Computed values

Fe2Ni intermetallic (space group #63) by DFT (r2SCAN) -> net magnetic moment μ 2.19 μB/atom
MnTi16C8As7 (space group #187) by DFT (PBEsol) -> net magnetic moment μ 0.00 μB/atom
TiTa2Nb2 (space group C2/m) by DFT (r2SCAN) -> net magnetic moment μ 0.00 μB/atom
Sn2As2Te5 (space group #164) by r2SCAN+rVV10 -> net magnetic moment μ 0.00 μB/atom
titanium vanadium molybdenum boride (TiV2Mo3B4) (space group #38) by DFT (r2SCAN) -> net magnetic moment μ 0.00 μB/atom
potassium hexaboride (space group #221) by DFT (r2SCAN) -> net magnetic moment μ 0.00 μB/atom
ZnSc2O4 (space group Fd-3m) by DFT (r2SCAN) -> net magnetic moment μ 0.00 μB/atom
Sc2CS (space group R-3m) by hybrid DFT (HSE06) -> net magnetic moment μ 0.00 μB/atom
hexagonal Ge2Sb2Te5 (space group P-3m1) by vdW-DF-cx -> net magnetic moment μ 0.00 μB/atom
nickel germanide (Ni3Ge2) (space group #166) by DFT (r2SCAN) -> net magnetic moment μ 0.00 μB/atom
PtBrCl (space group #166) by r2SCAN+rVV10 -> net magnetic moment μ 0.00 μB/atom
Cu3NbSe2S2 (space group Cmm2) by DFT (r2SCAN) -> net magnetic moment μ 0.00 μB/atom
terbium magnesium antimonide (TbMgSb) (space group #139) by r2SCAN+rVV10 (remark: 4f moments left out) -> net magnetic moment μ 0.00 μB/atom
ZnNa2SiSe4 (space group #82) by DFT (r2SCAN) -> net magnetic moment μ 0.00 μB/atom
gallium ruthenium oxide (GaRuO4) (space group #14) by DFT (r2SCAN) -> net magnetic moment μ 0.00 μB/atom
CoAsP (space group #14) by DFT (r2SCAN) -> net magnetic moment μ 0.00 μB/atom
molybdenum oxide (Mo13O33) (space group #5) by hybrid DFT (HSE06) -> net magnetic moment μ 0.00 μB/atom
Li3Ti2V3O10 (space group P-1) by r2SCAN+U -> net magnetic moment μ 0.00 μB/atom
hafnium nickel silicide (HfNi6Si4) (space group #166) by DFT (r2SCAN) (remark: the magnetic order is undecided) -> net magnetic moment μ 0.11 μB/atom
ordered Mg0.8Zn0.2Se (space group #4) by hybrid DFT (HSE06) -> net magnetic moment μ 0.00 μB/atom
PZT 80/20 (space group #8) by r2SCAN+rVV10 -> net magnetic moment μ 0.00 μB/atom
nickel copper silicide (Ni4Cu3Si) (space group #139) by DFT (r2SCAN) -> net magnetic moment μ 0.00 μB/atom
BaSr15Nb8O24N8 (space group Cm) by DFT (r2SCAN) -> net magnetic moment μ 0.00 μB/atom
AlSbO3 (space group R3m) by DFT (LDA) -> net magnetic moment μ 0.00 μB/atom